formula  case  functional  remark  carbon 1s core-electron binding energy shift (ΔCEBE) from C bonded to 2 F in gaseous CF2 [eV]
hydroxylated alpha-phase Al2O3 (0001) with 15.3 × 10¹⁴ bridging OH groups per cm²  C atom (bonded to 2 F, and to O of the surface) of intact adsorbed CF2, adsorption density 0.73 nm⁻²  HSE06 ΔSCF on r2SCAN+rVV10 geometries  not checked against measurements  -5.24